formula, symmetry, case, method, remark, result
alpha-aluminum(III) oxide, #167, "(Mg(Al) + Mg(Al)) complex, charge 0, spin 1, about Ci symmetry, nucleus: Al with 6 O at 1.83 to 2.01 Å, 1.84 Å from the atom with the most spin, mean of 2 alike", DD-PBE0 on HSE06 geometries, -, e²qQ/h of ²⁷Al 2.78 MHz; atomic spin population (Voronoi partitioning) -0.008 electrons
free sheet of graphene, -, "one impact of a neutral 50 eV Ar atom, θ_i = 55° from the normal, impact parameters b_1 = 1.92 Å and b_2 = 1.27 Å (both top-layer C), T_s = 0 K, at F_max on the projectile", DFT (r2SCAN), "not checked against measurements; one trajectory, not a mean", system potential energy measured from that of the unperturbed target and the free projectile 10.90 eV
adsorbate-free Al(111), -, "Si atom (in Cl2HSi; bonded to H and 2 Cl, and to Al of the surface) of reacted SiHCl3 (split into Cl2HSi (on Al) and Cl (on Al)), coverage 0.91 × 10¹⁴ cm⁻²", r2SCAN+rVV10, other products may be lower, Si–H bond length 1.48 Å; shortest Si–Cl bond length 2.08 Å; distance from Si to its farthest bonded Cl neighbor 2.19 Å; distance from adsorbate Si to the bonded surface Al atom 2.49 Å; height above the topmost non-hydrogen atom of the adsorbate-free surface 2.6 Å
the reaction Mo((CH3)3CN)2(N(CH3)2)2(g) + 8/3 SiH3Cl(g) → MoSi2(s) + 2/3 SiCl4(g) + 2 CH3C(CH2)CH3(g) + 2 CH3NCH2(g) + 6 H2(g) + N2(g), -, -, ωB97M(2) with measured sublimation enthalpies and rev-vdW-DF2's formation energy of the solid, the same calculation in ωB97M-V missed its lab check, Δ_rH(298 K) 0.70 eV
"Si0.5Ge0.5(100)-(2×1), with one H on each dimer atom, then modified (added O: 1.6 per nm²)", -, "recoil ejection of SiH from the surface, kick along the outward normal to the group SiH as a whole, which has 2 Si-Ge and 1 Si-O bonds to the surface and whose Si lies 1.36 Å below the highest atom, 1.22 nm² cell at 0 K, one trajectory after a recoil of 11.69 eV", r2SCAN molecular dynamics, -, magnetic moment summed over the atomic spheres of the SiH at 73.93 fs 0.25 μ_B; magnetic moment summed over the atomic spheres of the SiH at 94.84 fs 0.28 μ_B
Hf at the Σ5 (210)[001] symmetric tilt grain boundary in bcc Mo, -, one solute atom per 0.89 nm², DFT (r2SCAN), not checked against measurements, "solute segregation energy at the fracture surface, lowest-energy site of both surfaces, relative to a substitutional site in bulk Mo (negative means attraction to the surface) -0.83 eV"
orthorhombic titanium disilicide, #63, "Ta hopping between interstitial positions, setting with a shortest and b longest", RPBE on r2SCAN geometries, not checked against measurements, "activation energy for migration within the (010) plane 1.91 eV; E_m (3D) 3.04 eV; formation energy of the highest transition state for Ta migration, referenced to bulk Ta 6.24 eV; E_int − E_min, with E_int for the true interstitial and E_min for the lowest-energy form, on a host site 0.64 eV; E_m for the direct interstitial mechanism, solute never residing on a host site 1.30 eV"
h-BN, P63/mmc, "Be on B's site next to a vacancy of N, at the measured lattice, charge -1, spin 1/2, about C2v symmetry, nucleus: B with 3 N at 1.43 to 1.44 Å, 2.47 Å from the atom with the most spin", hybrid DFT (HSE06), -, boron-11 quadrupole coupling constant (QCC) 3.53 MHz; quadrupolar asymmetry parameter η_Q 0.01; atomic spin population (Voronoi partitioning) 0.049 electrons; l = 0 projected spin population in the atom's PAW sphere 0.002 electrons; p contribution to the site's PAW-sphere spin magnetisation 0.030 electrons
monoclinic hafnium(IV) oxide, #14, "(Sc(Hf) + Ta(Hf)) complex, ground-state structure at each charge state q", HSEsol, not checked against measurements, "defect relaxation volume for q = 0 -3.9 Å³; rate of change of formation energy with (001) in-plane biaxial tensile strain at charge 0 72 meV/%; dE_f/dε (uniaxial stress ∥ [100], tensile ε > 0, q = 0) 19 meV/%"
(10-10) face of beta-Si3N4 carrying 4.5 NH2 sites and 4.5 NH sites per nm², -, "band of the antisymmetric C-H stretch of CH3 bonded to N (the 3rd highest in wavenumber of 3 such; one mode per cell) at the reacting site after the step N-H* + Hf(NMe2)4 → N-Hf(NMe2)3* + HNMe2, in-plane cell area of 1.3 nm²", rev-vdW-DF2, not checked against measurements; the product may have lower forms, I_IR per cell (E ⊥ surface) 17 km/mol
previously adsorbate-free (110) face of rutile-structure GeO2 in which 2 chlorine atoms take the place of each of 0.9 oxygen atoms per nm², -, "reaction O(surface) + 2 HCl(g) → 2 Cl(surface) + H2O(g), surface area of 1.07 nm² per cell", HSE06//r2SCAN+rVV10, not checked against measurements; sensitive to the slab's thickness, "integral reaction energy at this coverage, averaged from zero coverage -0.93 eV"
reaction Al(CH3CH(CH2)CH3)(acac)* → Al(acac)* + CH3CH(CH2)CH3* on Al-terminated NiAl(100), -, acac: acetylacetonate, RPBE//rev-vdW-DF2, -, "E_TS − E_IS, with the adsorbed reactant as initial state 1.72 eV"